DFT results

When TlCaO6Br [P312] is calculated with GAM, the effective mass of electrons is 0.42 m₀.
When Pb2TlCsCl6 [R3] is calculated with WC, the effective mass of electrons is 0.97 m₀.
We ran DFT-PBEsol on AuCs2I [R-3m] and found that its effective mass of electrons is 0.39 m₀.
We ran DFT-PBEsol on Al2Ga3BP6 [Pmm2] and found that its effective mass of electrons is 0.34 m₀.
When Al2MgSe4 [P-42m] is calculated with EV93, the effective mass of electrons is 0.26 m₀.
We ran DFT-PBEsol on Au4Rb2K4BrCl [I-4m2] (remark: doubtful: the gap is so narrow that the bands may be inverted) and found that its effective mass of electrons is 0.32 m₀.
When SnPtS [Pca2_1] is calculated with DFT-r2SCAN, the effective mass of electrons is 0.22 m₀.
We ran DFT-r2SCAN on PtSnHfS6 [P3m1] and found that its effective mass of electrons is 0.53 m₀.
We ran DFT-r2SCAN on SrCaS6 [P-4] and found that its effective mass of electrons is 0.65 m₀.
We ran DFT-r2SCAN on AuCdAlS3 [Cm] and found that its effective mass of electrons is 0.20 m₀.
We ran DFT (LDA) on ScCsSe2 [R3m] and found that its effective mass of electrons is 0.66 m₀.
We ran r²SCAN+rVV10 on Sn2GeSiO8 [C2/m] and found that its effective mass of electrons is 0.26 m₀.
We ran AM05 on NaLi2O3 [R32] and found that its effective mass of electrons is 0.72 m₀.
We ran DFT-PBEsol on Ga4AlP3As2 [R3m] (remark: doubtful) and found that its effective mass of electrons is 0.15 m₀.
When PtSn2Se3S3 [P1] is calculated with rVV10, the effective mass of electrons is 0.35 m₀.
We ran LAK on In2LiSbTe2 [I-4m2] and found that its effective mass of electrons is 0.10 m₀.
We ran DFT-PBEsol on AuRb2Br [Cmcm] (remark: doubtful: the gap is so narrow that the bands may be inverted) and found that its effective mass of electrons is 0.56 m₀.
We ran TASK on ordered Mg0.75Hg0.25Se [P-43m] and found that its effective mass of electrons is 0.23 m₀.
When InRbCsBr5 [Pmmm] is calculated with SCAN, the effective mass of electrons is 0.53 m₀.
When YAgSe2 [P-3m1] is calculated with DFT (LDA), the effective mass of electrons is 0.39 m₀.
When Cs3SO4F [P-43m] is calculated with DFT-PBEsol, the effective mass of electrons is 0.45 m₀.
We ran DFT-r2SCAN on RbScC2O6 [R-3] and found that its effective mass of electrons is 1.17 m₀.
When ordered GaP0.8Sb0.2 [I-4] is calculated with DFT-r2SCAN (remark: doubtful), the effective mass of electrons is 0.30 m₀.
When CaCd2ZnS4 [R3m] is calculated with DFT (LDA), the effective mass of electrons is 0.15 m₀.